Simulation summary

Formula; Case; Functional; Remark; Ionic polarization from formal charges [μC/cm²]
cell of 16 BaO formula units in the NaCl structure with 1 Mg substituting for Ba; stress-free, space group R3m, pseudocubic axes a ≤ b ≤ c; PBEsol; "not checked against measurements; the cell is polar, so this may be a frozen ferroelectric's response; includes local shifts around the defects"; 12.5
rutile-structured TiO2 with 2 gallium substituted for titanium and 1 missing oxygen atom per 8 formula units; lowest arrangement found, (101) film clamped to the lattice of IrO2, space group P1, the ideal rutile cell's axes; r2SCAN+rVV10; "not checked against measurements; for one orientation of the dopants; the film keeps a shear from its dopants' order; undoped rutile TiO2 comes out much too soft; includes local shifts around the defects"; 11.1
BaTiO3 (perovskite, 8 f.u. cell, 1 Sr in place of Ba, 1 Hf in place of Ti); one quasi-random cell, stress-free, space group R3m, pseudocubic axes a ≤ b ≤ c; LDA; "not checked against measurements; the cell is polar, so this may be a frozen ferroelectric's response; includes local shifts around the defects"; 17.5
rock-salt (B1) MgO in which 2 Mg are replaced by Ge and 2 Mg are removed, per 16 formula units; lowest arrangement found, stress-free, space group P4/mmm, pseudocubic axes a ≤ b ≤ c; LDA; "not checked against measurements; functionals disagree on whether it's polar; includes local shifts around the defects"; 0.0
Ruddlesden-Popper Sr4Ti3O10 supercell (2 f.u.) in which Ba replaces 4 of the Sr atoms; lowest arrangement found, stress-free, space group Fmm2, the ideal Ruddlesden-Popper cell's axes a ≤ b; PBEsol; "not checked against measurements; functionals disagree on whether it's polar; the cell is polar, so this may be a frozen ferroelectric's response; includes local shifts around the defects"; 8.3
rutile TiO2 with 1 Al for Ti and 1 interstitial H in 8 formula units; lowest arrangement found, (101) film clamped to the lattice of RuO2, space group P1, the ideal rutile cell's axes; PBEsol; "not checked against measurements; for one orientation of the dopants; the film keeps a shear from its dopants' order; undoped rutile TiO2 comes out much too soft; includes local shifts around the defects"; 9.3